First-principles data

When germanium replacing aluminum in Sn3AlIr4La2 (space group P-4m2) (1 in every 4 substituted) is calculated with DFT-r2SCAN, the lattice parameter along the a axis is 4.419 angstrom, the unit-cell parameter c is 10.87 angstrom, the ⟨d⟩ from the doped site to its 4 NNs is 2.574 angstrom and the volumetric strain based on volume per atom is 0.001 %.

We ran DFT-PBEsol on Y4SiPSe2 (space group P2/m) and found that its N(E) within ~0.4 eV of E_F is 0.251 states/eV per atom, its G_VRH is 52.84 GPa, its aggregate Young's modulus Y (VRH) is 130.2 GPa, its isotropic Poisson ratio (VRH) is 0.232, its longitudinal sound velocity v_l (polycrystalline) is 5.435 km/s and its transverse acoustic velocity v_T in polycrystalline form is 3.210 km/s.

When Ga substituting for Si in CuInSiSe4 (space group I-4) (1 in 5) is calculated with DFT-HSE06 (remark: doubtful: it includes the strain energy of another functional's geometry), the substitutional energy is 0.77 eV.

When Hf2TaGe2 (space group P4/mbm) is calculated with optB86b-vdW, the N(E) within ~0.2 eV of E_F is 0.396 states/eV per atom.

When the (110) surface of Hf2ZrC3 (space group I4/mmm) (9.3 Å film) is calculated with r2SCAN+SOC, the workfunction is 3.96 eV.

When a (0001)-oriented In7Mg2 surface (space group P-31m) (7.3 Å slab) is calculated with DFT-PBEsol, the specific surface energy is 0.56 J m⁻².

When iron replacing aluminum (11-fold site) in δ-Al3Pd2 (1 in every 18 substituted) is calculated with DFT-r2SCAN, the N(E) within ~0.4 eV of E_F is 0.286 states/eV per atom, the spin polarisation near the Fermi level is -12.33 %, the total spin magnetic moment of the cell is 3.593 μB and the highest spin magnetic moment among all atomic sites is 3.445 μB.

We ran DFT-HSE06 on a neutral Au-on-Ca antisite in Ca2AuGa (space group P4/mmm) (32-atom cell, from the pure elements) (remark: doubtful: it includes the strain energy of another functional's geometry) and found that its defect formation energy is 0.09 eV.